| Compound | Symmetry | Case | Theory | Remark | Result |
|---|---|---|---|---|---|
| SnSi3 | Cm | - | r2SCAN | - | bulk modulus 66 GPa |
| Ni2B | Pnma, No. 62 | neutral missing Ni atom (v_Ni) (15-fold site), calculated in a cell of 24 atoms | PBEsol | - | density of states within about 0.4 eV of the Fermi level 0.556 states/eV per atom |
| TiWB2 | Amm2 | (110) surface, 5.5 Å film | MS-B86bl | doubtful: it includes the strain energy of another functional's geometry | surface energy 3.3 J/m² |
| TaMn5 | Cmmm, No. 65 | - | r2SCAN | doubtful | density of states within about 0.4 eV of the Fermi level 0.660 states/eV per atom; spin polarisation near the Fermi level 77.78 %; largest spin moment on one atom 3.686 μB |
| BaZrP2 | R-3m, No. 166 | neutral Li at an interstitial site (Li_i), supercell size: 28 atoms, reference: pure elements | HSE06 | doubtful: it includes the strain energy of another functional's geometry | formation energy -0.3 eV |
| filled skutterudite BaRu4Sb12 | - | substitutional Co on the Ru site (Co_Ru), 1 out of 8 | r2SCAN | - | substitution energy 0.3 eV |
| HfSeHBr | R3m, No. 160 | 2D sheet, 1L nanosheet | r2SCAN+D3(BJ) | - | cleavage energy 0.4 J/m² |
| Ti3Cu | Pm-3n, No. 223 | neutral Ti antisite on the Cu site (Ti_Cu), in the titanium-rich limit, using a cell of 32 atoms | HSE06 | doubtful: it includes the strain energy of another functional's geometry | formation energy 1.6 eV |
| La4GeP2 | Cmcm, No. 63 | (010) slab, 13.7 Å thick film | r2SCAN | - | work function 2.8 eV |
| TiCo4Au | F-43m, No. 216 | substitutional Cu on the Au site (Cu_Au), 1 out of 4 | MS0 | doubtful | density of states within about 0.4 eV of the Fermi level 0.710 states/eV per atom; spin polarisation near the Fermi level -44.55 %; net spin moment of the cell 20.75 μB; largest spin moment on one atom 1.700 μB |
| Ta4InC2As | P-6m2, No. 187 | neutral missing As atom (v_As), calculated in a cell of 32 atoms | HSEsol | - | density of states within about 0.4 eV of the Fermi level 0.317 states/eV per atom |
| KTl | - | (11-20) film, about 11 Å thick | PBEsol | - | work function 2.6 eV |
| Zn5Se4Te | Cm, No. 8 | substitutional Fe on the Zn site (Fe_Zn) (next to 3 Se and 1 Te), 1 out of 15 | HSE06 | - | substitution energy 0.5 eV |
| Ir3CoSi2 | Pmc21, No. 26 | neutral Co antisite on the Ir site (Co_Ir) (next to 8 Ir and 5 Si), calculated in a cell of 24 atoms | r2SCAN+rVV10 | - | density of states within about 0.4 eV of the Fermi level 0.504 states/eV per atom; spin polarisation near the Fermi level -11.90 %; net spin moment of the cell 7.777 μB; largest spin moment on one atom 1.641 μB |
| SrPtPoO6 | P312 | (11-20) surface, 8.1 Å film | HSE06 | - | electron affinity 5.4 eV |
| rock-salt ThC | Fm-3m, No. 225 | substitutional O on the C site (O_C), 1 out of 16 | optPBE-vdW | doubtful | substitution energy -5.9 eV |
| Cd4ZnSeTe4 | R3m, No. 160 | (11-20) slab, 6.7 Å thick film | SevenNet-0 (machine-learned potential) | - | surface energy 0.2 J/m² |
| Au3In4Sb2 | Immm, No. 71 | (010) slab, 7.0 Å thick film | r2SCAN | doubtful: the cell's symmetry or starting geometry may have kept it from a lower structure | distance between the film's outermost nuclei 5.212 Å |
| BaCuNiP4 | I-4m2 | - | r2SCAN | - | volume 18 Å³ per atom |
| Mg2Rh3In | Cmmm | (010) surface, 13.2 Å film | LDA | - | work function 4.6 eV |
| La12AsPS10 | C2/m, No. 12 | - | r2SCAN | - | calculated band gap 0.0 eV |
| CeY3Rh4P4 | C2, No. 5 | - | HISS | - | density of states within about 0.4 eV of the Fermi level 0.393 states/eV per atom |
| Co2PtAl3 | - | (110) film, about 8 Å thick (on the ordered crystal's own axes), with Si for the outermost Al | PBEsol+DMFT | - | largest lasting moment of a d shell in the paramagnet 0.453 μB; largest instantaneous moment of a d shell 1.406 μB; mass enhancement of the quasiparticles 1.637 |
| Hf3Ti2Se9Te | P3m1, No. 156 | neutral missing Se atom (v_Se) (site 1 of 9), calculated in a cell of 45 atoms | HSE06+D3(BJ) | doubtful: the run may have ended in a false, metastable or unconverged electronic or spin state | density of states within about 0.4 eV of the Fermi level 0.282 states/eV per atom |
| ScInMn2O6 | R3, No. 146 | substitutional Ga on the In site (Ga_In), 1 out of 4 | r2SCAN | - | substitution energy -0.2 eV |
| Ba2CaUO6 | P21/c, No. 14 | (010) slab, 12.2 Å thick film | r2SCAN+D3(BJ) | - | surface energy 1.3 J/m² |
| WMoS3Se | - | 2D sheet | r2SCAN+rVV10 | doubtful | electron affinity 3.9 eV |
| NaMgSb | P4/nmm, No. 129 | (101) slab, 11.8 Å thick film | r2SCAN+D4 | doubtful: it includes the strain energy of another functional's geometry | surface energy 0.7 J/m² |
| MgPb3S3Se | P1, No. 1 | neutral missing Pb atom (v_Pb) (site 1 of 3), calculated in a cell of 32 atoms | HSE06 | - | calculated widest gap near the Fermi level 1.439 eV; calculated gap between filled and empty levels 0.000 eV |
| In2Ga2PSb3 | Pmm2, No. 25 | substitutional Si on the Sb site (Si_Sb) (site 3 of 3), 1 out of 12 | r2SCAN | - | lattice constant a 4.335 Å; lattice constant b 4.309 Å; lattice constant c 12.42 Å; mean distance from the doped site to its 4 nearest neighbours 2.491 Å; change in volume per atom -1.750 % |
| Cd3Zn3TeS3Se2 | Cm, No. 8 | - | M06-SX | - | calculated widest gap near the Fermi level 1.774 eV; calculated gap between filled and empty levels 1.774 eV |
| Sn4PtS8Se2 | P3m1 | - | DD-RSH-CAM | - | calculated widest gap near the Fermi level 1.072 eV; calculated gap between filled and empty levels 1.072 eV |